Calculated properties

Calculations on Sr<sub>2</sub>SnBiP<sub>2</sub> in P4mm, no. 99 with MACE-MPA-0 (machine-learned potential) yield a lowest optical phonon at the zone centre (negative if imaginary) of 11.00 cm⁻¹.
With CHGNet 0.3.0 (machine-learned potential), we obtain for WIrO4 in Cmmm (remark: doubtful: it relaxed to a cell whose proportions differ from the given one's by over 8%) a lowest optical phonon at the zone centre (negative if imaginary) of -96.08 cm⁻¹.